Calculated properties

When an N vacancy near the interface of SiO2 on Si3N4 (model 2) (1.2 Å into the amorphous Si3N4 from interface 2, at a site bonded to 3 Si) is calculated with HSE06 hybrid DFT (remark: one site in one model; the defect moves or rebonds away from this site; this method missed its lab check), the ε(+1/-1) − E_VBM, a-Si₃N₄ is 2.15 eV, the conduction band minimum of amorphous Si₃N₄ minus the (+1/-1) charge transition level is 2.30 eV, the ε(+1/-1) − E_VBM, a-SiO₂ is 4.77 eV and the conduction band minimum of amorphous SiO₂ minus the (+1/-1) charge transition level is 2.71 eV.